Calculated properties

HSE06 on r2SCAN geometries run on heavily tellurium-doped AlN (P63mc, 2.78% of the nitrogen replaced, 1.3×10²¹ dopant atoms/cm³), neutral dopant superlattice, lattice fixed at the undoped r2SCAN value, C_s site, without SOC (remark: not checked against measurements; the valence band edge is ill-defined) finished: calculated mean energy of the lowest majority-spin impurity band in the gap (above the valence band edge) = 0.31 eV, calculated bottom of the lowest majority-spin impurity band in the gap (above the valence band edge) = 0.21 eV, calculated top of the lowest majority-spin impurity band in the gap (above the valence band edge) = 0.58 eV, filling of the lowest majority-spin impurity band in the gap = 100 %, share on Te of the lowest majority-spin impurity band in the gap = 46 %, share on Te's neighbors of the lowest majority-spin impurity band in the gap = 8 %